Se vacancy with added NH near the interface of amorphous HfO2 on monolayer WSe2, 1.6 Å inside the WSe2 monolayer, measured from interface 1; TASK (remark: one site in one model; one charge is only metastable; the same calculation in HSE06 missed its lab check); transition level above valence band of monolayer WSe2 (0/-1) 2.01 eV
(101) surface of α-cristobalite SiO2 with 4.9 Q³ silanols/nm², band of the antisymmetric C-H stretch of CH3 bonded to Al (4 modes per cell) at the reacting site after the step O-SiMe3* + AlMe3 → O-AlMe2* + SiMe4 (earlier: SiMe3(NMe2) binds at O-H and loses NMe2 as HNMe2), 1.6 nm² per periodic cell; DFT-PBEsol (remark: the product may have lower forms); mean length of the stretching bonds 1.107 Å
otherwise uncovered (11-20) surface of InN, reaction NH3(g) + C2H5* → NH2* + C2H6(g) (exchange with a surface group; the molecule's H atom bonds to the surface group's C atom, and the rest of the molecule stays on the surface) at a surface In atom, adjacent N-H group, surface supercell of 1.40 nm²; r2SCAN+rVV10; zero-point correction to the activation barrier (from the adsorbed state) -0.17 eV; zero-point correction to the transition-state energy (relative to the separated reactants) -0.06 eV; zero-point correction to the adsorption energy before reaction 0.11 eV; zero-point correction to the reaction energy (from the separated reactants to the separated products) 0.03 eV
niobium nitride NbN (space group P-6m2), Ni incorporated on the Nb sublattice (Ni_Nb), rich limits from the elemental reference phases or the onset of spontaneous vacancy formation, neglecting secondary compound phases; DFT (r2SCAN) (remark: not checked against measurements); solution energy (Nb-rich, Ni from bulk Ni) 3.68 eV; solution energy (N-rich, Ni from bulk Ni) 1.02 eV
wurtzite AlN (space group P63mc), Hf on Al's site next to Hf on Al's site, charge -1, spin 1/2, about Cs symmetry, nucleus: Al with 4 N at 1.83 to 1.91 Å, 3.01 Å from the atom with the most spin; PBEsol on HSE06 geometries; quadrupole coupling eQVzz/h of ²⁷Al -2.64 MHz; net spin on the atom (in its Voronoi cell) 0.036 electrons
glassy In2O3, O atom (bonded to 4 In; 3.43 Å from the defect) at interstitial H (charge +1; as a hydroxyl; nearest metals In at 2.7 Å, In at 2.7 Å, In at 2.7 Å, In at 3.2 Å and In at 3.8 Å); DFT (r2SCAN) (remark: such values missed their lab check; a learned potential made the glass; the structure isn't a minimum in HSE06); quadrupole coupling C_Q of ¹⁷O 2.69 MHz; field-gradient asymmetry η 0.70
a free-standing (110) film of 8 cation layers cut from monoclinic (P21/c) Hf0.5Zr0.5O2, Hf and Zr in alternate planes, with 1 × (O replaced by 2 Cl) on each face per 38 Å² cell; one-shot HSE06 on r2SCAN+rVV10 orbitals and geometries (remark: not checked against measurements); surface energy (mean of both faces, relative to the crystal and free HCl and H2O at 0 K) 0.56 J/m²; energy relative to the bulk monoclinic (P21/c) phase and free HCl and H2O at 0 K 167.6 meV per cation; energy of the crystal that it was cut from relative to the bulk monoclinic (P21/c) phase 0.1 meV per cation; energy change from the bare film (per O replaced by 2 Cl, taking up HCl and giving off H2O, negative if favorable) -2.101 eV; change in ionisation energy from the bare film (from the bulk band edge, mean of both faces) 2.70 eV
amorphous ternary oxide containing gallium and zinc in a mole ratio of 1 to 1, O atom (bonded to 1 Ga and 3 Zn; 3.13 Å from the defect) at an O vacancy holding one H (charge +1; as H on metal; the missing O was bonded to 1 Ga and 3 Zn; nearest metals Zn at 1.9 Å, Zn at 1.9 Å, Ga at 2.0 Å, Zn at 2.4 Å and Zn at 3.7 Å); HSE06 on r2SCAN geometries (remark: such values missed their lab check; a learned potential made the glass); quadrupole coupling C_Q of ¹⁷O 1.42 MHz
Mg on Zr's site in amorphous Cu50Zr50, mean over sites; DFT (r2SCAN) (remark: not checked against measurements; a learned potential made the glass; only 1 site gave a value; sites were chosen for an easy hop of the host's atom); binding energy to a neighbouring Zr vacancy (positive if they attract) 0.02 eV; barrier to hop into a neighbouring Zr vacancy 0.44 eV
wurtzite GaN (space group P63mc), Fe on Ga's site next to Zn on Ga's site, charge 0, spin 2, about C1 symmetry, nucleus: Ga with 4 N at 1.94 to 1.97 Å, 3.21 Å from the atom with the most spin; DD-PBE0 on HSE06 geometries; quadrupole coupling eQVzz/h of ⁶⁹Ga 9.26 MHz; net spin on the atom (in its Voronoi cell) 0.012 electrons
sinoite (Si2N2O), F-Al pair (F_O–Al_Si), global-minimum configuration found for each charge state; DD-r2SCAN (remark: the pair may not be bound; not checked against measurements); lowest principal value of the elastic dipole (positive if it expands the crystal) (charge -2, Fermi level at the valence band top) 0.8 eV; middle principal value of the elastic dipole (positive if it expands the crystal) (charge -2, Fermi level at the valence band top) 10.0 eV; highest principal value of the elastic dipole (positive if it expands the crystal) (charge -2, Fermi level at the valence band top) 11.1 eV
short-circuited TiN(111)/Hf0.5Zr0.5O2(001)/TiN(111) capacitor with a polar Pca2_1 film and Ti-terminated electrodes, 8 cation planes thick, ordered alloy, rock-salt TiN strained to fit the film, abrupt single-domain model, polarization counted from cubic fluorite, with Sc in place of all the outermost cations and 1/2 O removed for each outermost cation at its top interface, polarized away from the top interface, planes counted from the interface that the polarization points away from; r2SCAN+rVV10 (remark: not checked against measurements; the film became distorted at an interface); mean cation Bader charge in cation plane 1 1.92 e; mean cation Bader charge in cation plane 2 2.66 e; mean cation Bader charge in cation plane 3 2.67 e; mean cation Bader charge in cation plane 4 2.67 e; mean cation Bader charge in cation plane 5 2.67 e; mean cation Bader charge in cation plane 6 2.65 e
amorphous In-Ga oxide (In:Ga = 1:2), O atom (bonded to 1 In and 2 Ga; 2.94 Å from the defect) at an O vacancy holding one H (charge +1; as H on metal; the missing O was bonded to 1 In and 2 Ga; nearest metals Ga at 1.9 Å, In at 2.3 Å, Ga at 2.5 Å, Ga at 2.8 Å and Ga at 3.5 Å); HSE06 on r2SCAN geometries (remark: such values missed their lab check; a learned potential made the glass); quadrupole coupling C_Q of ¹⁷O 5.48 MHz
initially bare Si(100), with buckled dimers (p(2×2)), after adsorbing 13.5 N per nm², removal of one surface atom as Si(g), 1.18 nm² cell; RPBE//r2SCAN+rVV10 (remark: not checked against measurements; a rebuilt layer, which a real surface needn't reach; an upper bound); removal energy (at the easiest site found, with any ligands taken from the surface) 4.91 eV
gaseous W(CO)4(NMe3), name: tetracarbonyl(trimethylamine)tungsten; G0W0@ωB97X-D3(BJ)//ωB97X-D3(BJ) (remark: not checked against measurements); binding energy of occupied level 1 (counted from the highest, with levels of like energy grouped) 7.2 eV; binding energy of occupied level 2 (counted from the highest, with levels of like energy grouped) 7.5 eV; binding energy of occupied level 3 (counted from the highest, with levels of like energy grouped) 11.4 eV; binding energy of occupied level 4 (counted from the highest, with levels of like energy grouped) 13.1 eV; binding energy of occupied level 5 (counted from the highest, with levels of like energy grouped) 13.6 eV; binding energy of occupied level 6 (counted from the highest, with levels of like energy grouped) 14.0 eV
reaction of Si(OH)3-OH with H3PO4 in water that breaks the Si-O bond, 6 additional explicit water molecules, 1 M etchant, associative mechanism; ωB97M-V/SMD//B3LYP-D4 (remark: this method missed its lab check); gas-phase electronic part of the Gibbs energy barrier at 25 °C -20.6 kJ/mol; continuum solvation part of the Gibbs energy barrier at 25 °C 16.3 kJ/mol; zero-point part of the Gibbs energy barrier at 25 °C 9.8 kJ/mol; thermal enthalpy part of the Gibbs energy barrier at 25 °C -5.6 kJ/mol; entropic (-TΔS) part of the Gibbs energy barrier at 25 °C 66.4 kJ/mol
Ge(111) surface with each topmost Ge atom bonded to one H atom, etch step (*Ge)3GeH + F(g) → (*Ge)3Ge• + HF(g) (F• taking H), A_cell = 1.25 nm²; RPBE//r2SCAN+rVV10 (remark: r2SCAN+rVV10 missed its lab check on barriers; a lower path may exist; a state is metallic, and so sensitive to the k-mesh; no saddle was found; semilocal DFT tends to lower or remove radicals' barriers); overall barrier (largest rise from any state to a later one, desorption included) 0.13 eV
ZB InP, H-N pair (H_i–N_P), charge +1, C3v symmetry, local vibrational mode: the 4th highest of 4; DFT (r2SCAN) (remark: may lie within the host's longitudinal optical band); harmonic wavenumber 358 cm-1; harmonic wavenumber (D in place of the defect's H) 352 cm-1; harmonic wavenumber (¹⁵N in place of ¹⁴N at the defect's N) 352 cm-1
the gas-phase ligand exchange CuI + TiCl4 → CuCl + TiCl3I; collision-limit rate theory on PBE0-D3(BJ)//ωB97X-D3(BJ) (remark: not checked against measurements; no saddle was found, and the real rate may be far lower; one step's saddle wasn't found in DFT); log10 of an upper bound on the rate constant in cm³ molecule⁻¹ s⁻¹ (100 °C, high-pressure limit) -16.5; log10 of an upper bound on the rate constant in cm³ molecule⁻¹ s⁻¹ (200 °C, high-pressure limit) -15.0; log10 of an upper bound on the rate constant in cm³ molecule⁻¹ s⁻¹ (300 °C, high-pressure limit) -13.9; log10 of an upper bound on the rate constant in cm³ molecule⁻¹ s⁻¹ (400 °C, high-pressure limit) -13.2
α-Al2O3, Si incorporated on the Al sublattice (Si_Al), total spin moment of 0 μB in the -1 charge state and 1 μB in the -2 charge state; DD-r2SCAN (remark: it has rearranged away from the named sites; from an extrapolated curve; such values missed their lab check); relaxation energy (charge -2, from the geometry of charge -1) 2.93 eV; Huang Rhys factor (charge -2, from the geometry of charge -1) 66
glassy Ga2O3, O atom (bonded to 4 Ga; 2.90 Å from the defect) at an O vacancy (charge +2; the missing O was bonded to 3 Ga; nearest metals Ga at 1.6 Å, Ga at 2.1 Å, Ga at 2.2 Å, Ga at 3.1 Å and Ga at 3.3 Å); DFT (r2SCAN) (remark: such values missed their lab check; a learned potential made the glass; includes a lasting rearrangement of the glass); quadrupole coupling C_Q of ¹⁷O 1.68 MHz; field-gradient asymmetry η 0.67
amorphous In-Ga-Zn-O (In:Ga:Zn = 10:1:1), O atom (bonded to 2 In and 1 Zn; 3.06 Å from the defect) at interstitial H (charge -1; as H on metal; nearest metals Zn at 1.8 Å, In at 1.9 Å, In at 2.9 Å, In at 3.3 Å and In at 3.4 Å); HSE06 on r2SCAN geometries (remark: such values missed their lab check; a learned potential made the glass; the structure isn't a minimum in HSE06; usually not the lowest form at this charge); quadrupole coupling C_Q of ¹⁷O 2.46 MHz
Ge_Ga near the Si3N4/GaN polar-face interfaces, 3.2 Å into the GaN from its (0001) gallium-face interface with Si3N4 (interface 1); HISS (remark: one site in one model; one charge is only metastable; the same calculation in HSE06 missed its lab check); transition level above valence band of GaN (+1/0) 4.17 eV
amorphous In-Ga-Zn-O (In:Ga:Zn = 1:2:1), O atom (bonded to 2 Ga and 1 Zn; 3.72 Å from the defect) at an O vacancy holding one H (charge +1; as H on metal; the missing O was bonded to 1 In, 1 Ga and 1 Zn; nearest metals Ga at 1.8 Å, Zn at 2.3 Å, In at 2.6 Å, Ga at 3.2 Å and Zn at 3.3 Å); HSE06 on r2SCAN geometries (remark: such values missed their lab check; a learned potential made the glass); quadrupole coupling C_Q of ¹⁷O 5.70 MHz